First-principles data

Compound & Case & Functional & Remark & Result \\
\hline
a-SiOCN containing 11 at.% H (Si$_{40}$O$_{40}$N$_{18}$C$_{10}$H$_{14}$ cell) & reaction Si-N + H2S → Si-SH + H-N of one molecule with one Si-N bond, at one 1.81 Å bond picked as typical, with the attacked Si bonded to 2 O and 2 N, and the leaving N to 3 Si at angles of 106° and 127° to the bond, in the product & r2SCAN+rVV10 & the glass is a bond-switching model & Bader charge on the attacked Si atom 3.06 e; Bader charge of the leaving nitrogen -2.04 e; Bader charge on the S atom of the molecule -0.61 e; q$_{Bader}$(transferred H) 0.46 e \\
MgSiO$_{3}$ (amorphous) & reaction Si-O + H2 → Si-H + H-O of one molecule with one Si-O bond, at one 1.63 Å bond picked as typical, with the attacked Si bonded to 4 O, and the leaving O to 1 Si and 2 Mg at angles of 117° and 125° to the bond, with the molecule beside it, before it reacts & r2SCAN+rVV10 & a learned potential made the glass & Bader charge on the attacked Si atom 3.22 e; Bader charge of the leaving oxygen -1.63 e; atoms-in-molecules (AIM) net charge of the molecule's attacking hydrogen -0.04 e; q$_{Bader}$(transferred H) 0.01 e \\
amorphous organosilicate dielectric (SiCOH) averaging 0.33 methyl groups per silicon atom (simulated as Si$_{30}$C$_{10}$O$_{55}$H$_{30}$) & reaction Si-O + CH3OH → Si-OCH3 + H-O of one molecule with one Si-O bond, at one 1.64 Å bond picked as typical, with the attacked Si bonded to 3 O and 1 C, and the leaving O to 2 Si at an angle of 132° to the bond, at the transition state & r2SCAN+rVV10 & the glass is a bond-switching model & Bader charge on the attacked Si atom 3.16 e; Bader charge of the leaving oxygen -1.55 e; Bader charge on the O atom of the molecule -1.34 e; q$_{Bader}$(transferred H) 0.66 e \\